{"formula": "V_O defect in the interface region of a-Al2O3 on a-SiO2", "case": "2.6 Å into the amorphous Al2O3 from interface 1", "xc": "HSE06", "remark": "one site in one model; the glass itself may hold the carrier; includes a wider rearrangement of the stack; this method missed its lab check", "trap energy ET − EV for the 0/-2 transition, with respect to the a-Al2O3 valence band [eV]": 5.02}
{"formula": "C_i near the Al2O3/4H-SiC(0001) interface", "case": "3.1 Å into the amorphous Al2O3 from interface 1, the Si face, (0001), of 4H-SiC against Al2O3, bonded to 1 Al + 2 O at charge +2, bonded to 4 Al at charge -4", "xc": "HSE06", "remark": "one site in one model; a metastable level; its depth differs with its charge; this method missed its lab check", "trap energy ET − EV for the +1/0 transition, with respect to the a-Al2O3 valence band [eV]": 2.89, "E_CBM(a-Al2O3) − ε(+1/0) [eV]": 2.55}